Calculated properties

With SCAN, we obtain for InS (F-43m) (at 1.5 GPa) a density of states N(E) averaged over approximately EF ± 0.2 eV of 0.589 states/eV per atom, a mean Fermi velocity ⟨vF⟩ of 4.586 10⁵ m/s and a relative enthalpy ΔH vs. the I4/mmm polymorph of 415.2 meV/atom.
With r2SCAN+rVV10, we obtain for Hf2ZrSe5Te (P3m1) a density of states N(E) averaged over approximately EF ± 0.2 eV of 0.121 states/eV per atom.
With r2SCAN meta-GGA, we obtain for Mo5 Ti3 (#65) a density of states N(E) averaged over approximately EF ± 0.2 eV of 1.312 states/eV per atom.
Calculations on Au1 Co2 Sn2 (#51) with DFT-LDA yield a density of states N(E) averaged over approximately EF ± 0.2 eV of 0.747 states/eV per atom, a spin polarization P close to the Fermi level of -4.51 % and a largest atomic spin magnetic moment of 0.098 μ_B.
Calculations on KSbSe2 (P4/mbm) with r2SCAN meta-GGA yield a density of states N(E) averaged over approximately EF ± 0.2 eV of 0.677 states/eV per atom.
With DFT-LDA, we obtain for NbPt3 (Pm-3m) (-0.75% uniaxial strain along [001]) a density of states N(E) averaged over approximately EF ± 0.2 eV of 1.365 states/eV per atom and a mean Fermi velocity ⟨vF⟩ of 2.507 10⁵ m/s.
Calculations on Ca2IrGaO6 (C2/m) with DFT-LDA (remark: doubtful: the cells may be in different spin or electronic states, so their differences needn't come from the stated change) yield a density of states N(E) averaged over approximately EF ± 0.2 eV of 0.715 states/eV per atom.
Calculations on Ga4AsBi3 (P-43m) with DFT-LDA yield a density of states N(E) averaged over approximately EF ± 0.2 eV of 0.072 states/eV per atom.
Calculations on C2 Ga1 Ge1 Ta4 (#187) with TM yield a density of states N(E) averaged over approximately EF ± 0.2 eV of 0.360 states/eV per atom.
With v2-sregTM, we obtain for Cr1 Rh2 Te4 (#12) a density of states N(E) averaged over approximately EF ± 0.2 eV of 0.567 states/eV per atom, a spin polarization P close to the Fermi level of -4.17 % and a largest atomic spin magnetic moment of 3.069 μ_B.
Calculations on Sr2In6Si (P-3m1) with HSE06 hybrid DFT yield a density of states N(E) averaged over approximately EF ± 0.2 eV of 0.393 states/eV per atom.
Calculations on PuIn2 (Fd-3m) with optB86b-vdW+SOC (remark: doubtful: the average over energy may be far from the value at the Fermi level itself, and can even change the other way) yield a density of states N(E) averaged over approximately EF ± 0.2 eV of 2.403 states/eV per atom.
With DFT-LDA, we obtain for Co3 Ni1 (#166) ((0001) in-plane biaxial strain of +1.5%) a density of states N(E) averaged over approximately EF ± 0.2 eV of 1.200 states/eV per atom, a mean Fermi velocity ⟨vF⟩ of 2.811 10⁵ m/s, a spin polarization P close to the Fermi level of -71.09 % and a largest atomic spin magnetic moment of 1.566 μ_B.
Calculations on Ag1 Au2 Sn4 (#166) (1.5 GPa) with DFT (PBEsol) yield a density of states N(E) averaged over approximately EF ± 0.2 eV of 0.390 states/eV per atom.
Calculations on Al1 Hf1 Pt2 (#225) with DFT-LDA yield a density of states N(E) averaged over approximately EF ± 0.2 eV of 0.533 states/eV per atom and a mean Fermi velocity ⟨vF⟩ of 6.398 10⁵ m/s.
Calculations on MoW2Se3Te3 (P3m1) with DFT-LDA yield a density of states N(E) averaged over approximately EF ± 0.2 eV of 0.380 states/eV per atom.
With HSE06 hybrid DFT, we obtain for Al3 Y2 (#63) a density of states N(E) averaged over approximately EF ± 0.2 eV of 0.649 states/eV per atom.
Calculations on Ca1 F6 Mo1 (#225) with r2SCAN meta-GGA yield a density of states N(E) averaged over approximately EF ± 0.2 eV of 0.942 states/eV per atom, a spin polarization P close to the Fermi level of 100 % and a largest atomic spin magnetic moment of 1.748 μ_B.
With vdW-DF-cx, we obtain for Cu1 Mn4 Nb5 (#123) a density of states N(E) averaged over approximately EF ± 0.2 eV of 0.488 states/eV per atom.
With r2SCAN meta-GGA, we obtain for Fe3 Ni1 Pt2 (#12) (9 GPa) a density of states N(E) averaged over approximately EF ± 0.2 eV of 0.532 states/eV per atom, a spin polarization P close to the Fermi level of -49.57 % and a largest atomic spin magnetic moment of 3.124 μ_B.
Calculations on strontium plumbate (#221) with rMS-RPBEl yield a density of states N(E) averaged over approximately EF ± 0.2 eV of 0.188 states/eV per atom.
Calculations on CaF2-type nickel disilicide ((001) in-plane biaxial strain of -1.5%) with WC yield a density of states N(E) averaged over approximately EF ± 0.2 eV of 0.293 states/eV per atom, a mean Fermi velocity ⟨vF⟩ of 6.641 10⁵ m/s and an average of the two in-plane principal stresses (tension taken as positive) of -2.060 GPa.
With SCAN, we obtain for LaPd4Ag (F-43m) a density of states N(E) averaged over approximately EF ± 0.2 eV of 0.765 states/eV per atom.
Calculations on Nb6MnIn (Pm-3) with DFT-LDA yield a density of states N(E) averaged over approximately EF ± 0.2 eV of 0.699 states/eV per atom.